Calculated properties

| Crystal | Symmetry | Case | Method | Remark | ΔE_sub [eV] |
|---|---|---|---|---|---|
| TiSi₂ | P3₂12, #153 | Nb(Ti) defect, 1 in 9 | PET-MAD-S 1.6 (machine-learned potential) | - | -0.1 |
| TiHf₂TaSe₈ | C2/m, #12 | P(Se) defect (next to 1 Hf and 2 Ta), 1 in 24 | MACE-MPA-0 (machine-learned potential) | doubtful: it includes the strain energy of another functional's geometry | 1.1 |
| gamma-Ti₃O₅ | C2/c, #15 | Bi(Ti) defect (site 1 of 2), 1 in 12 | HSE06 hybrid DFT | doubtful: the run may have ended in a false, metastable or unconverged electronic or spin state | 6.0 |
| Nb₅Te₄ | I4/m, #87 | Sn(Nb) defect (12-fold site), 1 in 15 | GGA-PBEsol | - | 1.6 |
| Ta5Nb3C2N2 | P3m1 | Hf substituting for Nb (site 1 of 3), 1 in 12 | r2SCAN+rVV10 | - | -0.4 |
| Ba₂Si | P31m, #157 | Bi(Si) defect (3-fold site), 1 in 9 | HSE06 hybrid DFT | - | -1.7 |
| ZnPo | F-43m | Au substituting for Zn, 1 in 16 | r2SCAN meta-GGA | - | 1.2 |
| Zr₃AlC₂ MAX phase | - | O(C) defect, 1 in 12 | MACE-MPA-0 (machine-learned potential) | - | -3.3 |
| Mo3Al2C | P4132 | Hg substituting for Al, 1 in 8 | HSE06 hybrid DFT | - | 1.0 |
| RuAl₂ | Fddd, #70 | In(Ru) defect, 1 in 8 | HSE06 hybrid DFT | doubtful: it includes the strain energy of another functional's geometry | 5.9 |
| Ta2Pt9In | P4/mmm | Mo substituting for Ta, 1 in 4 | GGA-PBEsol | - | 2.0 |
| In₃Al₂As₂Sb₃ | Cm, #8 | Cd(Al) defect (site 2 of 2), 1 in 6 | PET-OMat-S (machine-learned potential) | - | 0.1 |
| Cd₄HgSeTe₄ | Cm, #8 | vanadium on the Cd site (site 4 of 4), 1 in 12 | DFT-LDA | doubtful: it includes the strain energy of another functional's geometry | 1.6 |
| ordered HfS₀.₅Te₁.₅ | Pm, #6 | As(Te) defect (site 2 of 3), 1 in 12 | HSE06+D3(BJ) | - | 1.2 |
| antiperovskite Ni₃InN | - | Sc(In) defect, 1 in 8 | r2SCAN+SOC | - | -0.9 |
| VAgGa | P4/nmm, #129 | Cr(V) defect, 1 in 8 | r2SCAN+rVV10 | - | 0.5 |
| Cu₂SnTe₃ | Cm, #8 | Ag(Cu) defect, 1 in 10 | DFT-LDA | doubtful: it includes the strain energy of another functional's geometry | 0.1 |
| LaTiO3 | R-3c | N substituting for O, 1 in 18 | GGA-PBEsol | - | 2.1 |
| YAl₃C₃ | P6₃/mmc, #194 | Zn(Al) defect (3-fold site), 1 in 24 | GGA-PBEsol | - | 2.2 |
| stannite Cu2ZnSiTe4 | I-42m | Ag substituting for Cu, 1 in 8 | SevenNet-l3i5 (machine-learned potential) | - | 0.1 |
| Pt₂Bi₃Te | P3̄, #147 | Pb(Pt) defect (next to 6 Bi), 1 in 12 | r2SCAN+SOC | doubtful | 1.3 |
| SeS | P212121 | N substituting for S (site 2 of 2), 1 in 16 | rVV10 | - | 2.4 |
| Ba₃SiO₅ | I4/mcm, #140 | Fe(Si) defect, 1 in 4 | vdW-DF-cx | doubtful: it includes the strain energy of another functional's geometry | 5.6 |
| chalcopyrite ZnSnP₂ | - | Hf(Zn) defect, 1 in 8 | GAM | - | 1.5 |